ErPdSb (F-43m) / GGA-PBEsol / energy of formation: -1.05 eV per atom